Calculated properties

B3LYP-D4/C-PCM with no outer waters predicts that aqueous [Ni(C6H15NO3)(H2O)2]²⁺ (octahedral, triplet, ligand bound by 3 alcohol OH and 1 amine N, protonated at coordinated alcohol O ×3; ligand, in any protonation state: triethanolamine) has a O-H bond length of the most positive H of 0.971 Å, a zero-point energy of 724.6 kJ/mol and a coordination number of Ni of 6.

B3LYP-D4/C-PCM with no outer waters gives the aqueous species Hf(OH)5(H2O)⁻ (singlet with an octahedral ligand arrangement) a O-H bond length of the most positive H of 0.971 Å, a zero-point energy of 217.6 kJ/mol and a coordination number of Hf of 6.

B3LYP-D4/C-PCM with no outer waters gives aqueous [NiI(H2O)5]⁺ (octahedral, triplet) a O-H bond length of the most positive H of 0.972 Å, a zero-point energy of 325.8 kJ/mol and a coordination number of Ni of 6.

B3LYP-D4/C-PCM with no outer waters gives aqueous [Ru(C4H3O4)(OH)(H2O)4]⁺ (octahedral, doublet, ligand bound by 1 carboxyl O, protonated at carboxyl O; ligand, in any protonation state: maleate) a O-H bond length of the most positive H of 0.973 Å, a zero-point energy of 494.9 kJ/mol and a coordination number of Ru of 6.